Calculated properties

1. Zr5Ti in Amm2: r2SCAN interband imaginary permittivity ε″ at 3 eV 15, interband imaginary permittivity ε″ at 5 eV 7.8
2. tetragonal Mg3PdGa12 in No. 123: r2SCAN interband imaginary permittivity ε″ at 0.5 eV 172, interband imaginary permittivity ε″ at 0.75 eV 130, interband imaginary permittivity ε″ at 1 eV 101, interband imaginary permittivity ε″ at 1.25 eV 64, interband imaginary permittivity ε″ at 1.5 eV 40, interband imaginary permittivity ε″ at 2 eV 21
3. orthorhombic SrAu10Sn in No. 47: r2SCAN interband imaginary permittivity ε″ at 0.5 eV 78, interband imaginary permittivity ε″ at 0.75 eV 57, interband imaginary permittivity ε″ at 1 eV 44, interband imaginary permittivity ε″ at 1.25 eV 32, interband imaginary permittivity ε″ at 1.5 eV 20, interband imaginary permittivity ε″ at 2 eV 12
4. V2CrB2 in P4/mbm: r2SCAN interband imaginary permittivity ε″ at 0.5 eV 60, interband imaginary permittivity ε″ at 0.75 eV 57, interband imaginary permittivity ε″ at 1 eV 52, interband imaginary permittivity ε″ at 1.25 eV 41, interband imaginary permittivity ε″ at 1.5 eV 31, interband imaginary permittivity ε″ at 2 eV 25
5. tetragonal La2NiPt3P4 in No. 115: r2SCAN interband imaginary permittivity ε″ at 0.5 eV 37, interband imaginary permittivity ε″ at 0.75 eV 33, interband imaginary permittivity ε″ at 1 eV 30, interband imaginary permittivity ε″ at 1.25 eV 19, interband imaginary permittivity ε″ at 1.5 eV 17, interband imaginary permittivity ε″ at 2 eV 14
6. tetragonal Sc3TiNi4 in No. 123: r2SCAN interband imaginary permittivity ε″ at 0.5 eV 96, interband imaginary permittivity ε″ at 0.75 eV 33, interband imaginary permittivity ε″ at 1 eV 20, interband imaginary permittivity ε″ at 1.25 eV 11, interband imaginary permittivity ε″ at 1.5 eV 9.0, interband imaginary permittivity ε″ at 2 eV 8.2
7. monoclinic Ta3NbRu in No. 12: r2SCAN interband imaginary permittivity ε″ at 0.5 eV 116, interband imaginary permittivity ε″ at 0.75 eV 69, interband imaginary permittivity ε″ at 1 eV 51, interband imaginary permittivity ε″ at 1.25 eV 45, interband imaginary permittivity ε″ at 1.5 eV 39, interband imaginary permittivity ε″ at 2 eV 28
8. CaIr6Ge3Si in P-6m2: r2SCAN interband imaginary permittivity ε″ at 3 eV 15, interband imaginary permittivity ε″ at 5 eV 10